Calculated properties

VASP (PBEsol) predicts that C-doped GaP (4×10¹³ cm⁻³) under +0.5% strain (remark: the next with an even envelope) has a splitting to the next level of 26.2 meV.
effective-mass theory with HSE06 parameters and dopant level gives Mg-doped InP (2×10¹³ cm⁻³) under +0.5% strain (remark: the next with an even envelope) a splitting to the next level of 23.4 meV.
VASP (r2SCAN) predicts that Zn-doped GaAs (1×10¹³ cm⁻³) under +0.45% strain (remark: the next with an even envelope) has a splitting to the next level of 17.0 meV.
VASP (PBEsol) predicts that Cd-doped GaP (1.2×10¹⁵ cm⁻³) under +0.52% strain (remark: the next with an even envelope) has a splitting to the next level of 27.4 meV.
VASP (PBEsol) predicts that Hg-doped InP (1.5×10¹³ cm⁻³) under +0.6% strain (remark: the next with an even envelope) has a splitting to the next level of 25.8 meV.
VASP (r2SCAN) gives Ga-doped Si (4×10¹³ cm⁻³) under +0.6% strain (remark: the next with an even envelope) a splitting to the next level of 30.4 meV.
effective-mass theory with HSE06 parameters and dopant level gives Mg-doped GaP (2×10¹⁶ cm⁻³) under +0.43% strain (remark: the next with an even envelope) a splitting to the next level of 24.8 meV.
VASP (PBEsol) gives Si doped with 7.5×10¹⁴ cm⁻³ B under +0.6% strain (remark: the next with an even envelope) a splitting to the next level of 24.9 meV.
VASP (r2SCAN) gives Ge-doped GaAs (1×10¹³ cm⁻³) under +0.6% strain (remark: the next with an even envelope) a splitting to the next level of 19.1 meV.
VASP (r2SCAN) gives zinc-doped GaP (doping level 1×10¹⁷/cm³, strain −0.18%) (remark: the next with an even envelope) a splitting to the next level of 8.29 meV.
VASP (PBEsol) gives +0.6%-strained InP with C impurities at a density of 1.5×10¹⁴ cm⁻³ (remark: the next with an even envelope) a splitting to the next level of 24.1 meV.
VASP (PBEsol) predicts that Al-doped Si (4×10¹³ cm⁻³) under +0.33% strain (remark: the next with an even envelope) has a splitting to the next level of 22.2 meV.
VASP (PBEsol) predicts that GaAs with 1.3×10¹⁴ cm⁻³ Cd at +0.26% strain (remark: the next with an even envelope) has a splitting to the next level of 8.61 meV.
VASP (r2SCAN) gives InP with 3×10¹⁶ cm⁻³ Cd at −0.25% strain (remark: the next with an even envelope) a splitting to the next level of 9.34 meV.
VASP (PBEsol) gives SiC with 3×10¹³ cm⁻³ P at +0.6% strain (remark: the next with an even envelope) a splitting to the next level of 32.2 meV.
effective-mass theory with HSE06 parameters and dopant level gives Zn-doped InP (1.1×10¹⁵ cm⁻³) under +0.51% strain (remark: the next with an even envelope) a splitting to the next level of 24.5 meV.